| Crystal | Space group | System | Functional | Remark | Result |
|---|---|---|---|---|---|
| β-silicon nitride | - | (P_{Si} + C_{N}) complex, charge 0, C1 symmetry, local vibrational mode: the 2nd highest of 2, mostly of atoms other than the defect's P and C, in a phonon gap | r²SCAN | - | fraction of the mode's kinetic energy on an N atom 1.69 Å from the defect's P (largest fraction among 3 such atoms) 0.52; fraction of the mode's kinetic energy on an N atom 1.69 Å from the defect's P (2nd largest fraction among 3 such atoms) 0.08; kinetic energy distribution (KED) fraction for one silicon atom in the vicinity of the defect 0.07; fractional contribution of the defect's phosphorus atom to the kinetic energy of the mode 0.06; fractional contribution to the mode's kinetic energy from the 3rd largest contributor of 3 nitrogen atoms 1.69 Å from the defect's phosphorus 0.03 |
| wurtzite gallium(III) nitride | P63mc | (Sc_{Ga} + Mg_{Ga}) complex, charge -1, Cs symmetry, local vibrational mode: the 3rd highest of 3, in a phonon gap | r²SCAN | - | fractional contribution of the defect's magnesium atom to the kinetic energy of the mode 0.36; fraction of the mode's kinetic energy on a nearby Ga atom (largest contribution among 3 such atoms) 0.09; squared amplitude of the normalised mass-weighted eigenvector on a nearby Ga atom (2nd largest value among 3 such atoms) 0.07; modal KE fraction (nearby Ga, 3rd highest value of 3) 0.07; kinetic energy distribution (KED) fraction for one scandium atom in the vicinity of the defect 0.03; fraction of the mode's kinetic energy on one N atom 2.04 Å from the defect Mg atom 0.02 |
| α-quartz silicon dioxide | P3221 | (S_{O} + B_{Si}) complex, charge +2, C1 symmetry, local vibrational mode: the 2nd highest of 2, mainly a stretch of O-B | r²SCAN | may lie within the host's longitudinal optical band | fraction of the mode's kinetic energy on one O atom 1.34 Å from the defect B atom 0.29; fraction of the mode's kinetic energy on one O atom 1.33 Å from the defect B atom 0.22; fractional contribution of the defect's boron atom to the kinetic energy of the mode 0.15; kinetic energy distribution (KED) fraction for one oxygen atom in the vicinity of the defect 0.06 |
| monoclinic hafnium dioxide | - | P_{Hf}, charge +1, C1 symmetry, local vibrational mode: the 3rd highest of 4, mainly a stretch of O-P | r²SCAN | - | kinetic energy distribution (KED) fraction for the more strongly contributing of 2 O atoms located 1.56 Å from the defect P 0.54; fractional contribution of the defect's phosphorus atom to the kinetic energy of the mode 0.20; fraction of the mode's kinetic energy on one O atom 1.53 Å from the defect P atom 0.14; fraction of the mode's kinetic energy on an O atom 1.56 Å from the defect's P (smaller fraction of 2 such atoms) 0.08 |
| 4H-silicon carbide | - | (C_{Si} + C_{Si}) complex, 4H polytype, charge +2, C1 symmetry, local vibrational mode: the 4th highest of 4 found about its light atoms, mostly of atoms other than the defect's C and C, in a phonon gap | r²SCAN | the structure may be metastable in r2SCAN; the structure changed as it relaxed; further local modes may be missing | squared amplitude of the mode's normalized mass-weighted eigenvector on one C atom 1.84 Å from the defect's C 0.44; squared amplitude of the mode's normalized mass-weighted eigenvector on one C atom 1.62 Å from the defect's C 0.14; squared amplitude of the mode's normalized mass-weighted eigenvector on one C atom 1.63 Å from the defect's C 0.05; squared amplitude of the mode's normalized mass-weighted eigenvector on one C atom 1.50 Å from the defect's C 0.03 |
| diamond cubic Si | Fd-3m | Au on Si's site next to interstitial O, charge 0, Cs symmetry, local vibrational mode: the highest of 2, an asymmetric Si-O-Si stretch | r²SCAN | - | fractional contribution of the defect's oxygen atom to the kinetic energy of the mode 0.80; kinetic energy distribution (KED) fraction for one silicon atom 1.62 Å from the defect's oxygen 0.10; kinetic energy distribution (KED) fraction for one silicon atom 1.63 Å from the defect's oxygen 0.09; angle of the mode eigenvector to a ⟨111⟩ axis at the defect's oxygen atom 3 deg |